Simulation summary

## In2AlN2As (space group Imm2), (100) surface, 7.3 Å film
HSE06 hybrid DFT results
CBM depth below vacuum: 4.15 eV

## (100)-oriented stannite CuZn2InS4 surface, 13.6 Å thick film
r2SCAN meta-GGA results
CBM depth below vacuum: 3.67 eV

## (001)-oriented Ca2SiO4 surface (space group C2/c), 5.9 Å thick film
MVS results
CBM depth below vacuum: 1.77 eV

## (11-20)-oriented Na2CdSTe surface (space group P3m1), 9.1 Å thick film
MS-PBEl results
CBM depth below vacuum: 2.50 eV

## RbNaMgO2, (001) film, about 9 Å thick (on the ordered crystal's own axes), with K for the outermost Rb
HSEsol+SOC results
CBM depth below vacuum: 1.43 eV

## (010)-oriented ordered PbS0.2Se0.6Te0.2 surface (space group Cm), 6.5 Å thick film
DFT (PBEsol) results
CBM depth below vacuum: 4.05 eV

## (11-20)-oriented BeZn3S2Se2 surface (space group R3m), 7.6 Å thick film
SG4 results
CBM depth below vacuum: 3.38 eV

## ZrS2Br2, free-standing 2D crystal
HISS results
CBM depth below vacuum: 4.27 eV

## Pb2CdSeTe2 (space group P3m1), (11-20) surface, 8.7 Å film
BLYP results
CBM depth below vacuum: 3.63 eV

## (100)-oriented Ag3PTe4 surface (space group Pmn2_1), 17.3 Å thick film
DFT (PBEsol) results
CBM depth below vacuum: 4.08 eV

## SrTl2O2 (space group R-3m), free-standing 2D crystal, layer number N = 1
vdW-DF-cx results
CBM depth below vacuum: 2.64 eV

## (010)-oriented Cu2GeS2Se surface (space group Imm2), 16.8 Å thick film
GAM results
CBM depth below vacuum: 4.46 eV

## (110)-oriented BaSrSi surface (space group F-43m), 10.9 Å thick film
r2SCAN+SOC results
CBM depth below vacuum: 2.31 eV

## (100)-oriented Ag2AsSe3 surface (space group Imm2), 9.1 Å thick film
HSE06 hybrid DFT results
CBM depth below vacuum: 4.53 eV

## (11-20)-oriented NaSe surface (space group P6_3/mmc), 4.7 Å thick film
HISS results
CBM depth below vacuum: 2.33 eV

## (010)-oriented Cd2HgSeTe2 surface (space group Cm), 4.5 Å thick film
N12-SX results
CBM depth below vacuum: 3.19 eV

## (110)-oriented full-Heusler Ba2AuSb surface, 14.3 Å thick film
TASK results
CBM depth below vacuum: 1.47 eV

## (11-20)-oriented CsLuTe2 surface (space group R-3m), 8.8 Å thick film
r2SCAN+SOC results
CBM depth below vacuum: 2.28 eV

## NaBaHgBi (space group F-43m), (110) surface, 14.1 Å film
DFT (PBEsol) results
CBM depth below vacuum: 2.91 eV

## α-TiCl3, free-standing 2D crystal, 2-layer-thick film
r2SCAN+rVV10 results
CBM depth below vacuum: 5.26 eV

## Tl2Cu2SnSe4 (space group Fmm2), (110) surface, 8.0 Å film
DFT-LDA results
CBM depth below vacuum: 4.58 eV

## (100)-oriented B5N4P surface (space group I-4), 12.1 Å thick film
r2SCAN meta-GGA results
CBM depth below vacuum: 4.50 eV

## (100)-oriented Sr2BeP2 surface (space group Cmc2_1), 7.9 Å thick film
r2SCAN meta-GGA results
CBM depth below vacuum: 2.79 eV

## (001)-oriented low-cristobalite BeF2 surface, 9.9 Å thick film
HSE12 results
CBM depth below vacuum: 1.93 eV

## CsCaBr3 (space group Cmcm), (100) surface, 4.3 Å film
vdW-DF3-opt1 results
CBM depth below vacuum: 2.85 eV

## (100)-oriented SrBe2N2 surface (space group I4/mcm), 11.2 Å thick film
DFT (PBEsol) results
CBM depth below vacuum: 3.09 eV

## (100)-oriented BiGaO3 surface (space group Pnma), 8.4 Å thick film
r2SCAN+D3(BJ) results
CBM depth below vacuum: 3.00 eV

## HfTiS4 (space group C2/m), sheet, 3 layers
HSE06+D3 results
CBM depth below vacuum: 5.43 eV

## NaLiTe (space group Pnma), (010) surface, 4.6 Å film
GAM results
CBM depth below vacuum: 2.36 eV

## (11-20)-oriented ordered Hg0.25Zn0.75Se surface (space group P3m1), 8.1 Å thick film
HSE06 hybrid DFT results
CBM depth below vacuum: 3.85 eV

## AgP2VS6, Mg substituting for P in a sheet, 1 in 4
DFT (PBEsol) results
remark: not the ground state; doubtful
CBM depth below vacuum: 5.58 eV

## BaCaPb (space group P4/nmm), (101) surface, 17.8 Å film
HISS results
CBM depth below vacuum: 3.85 eV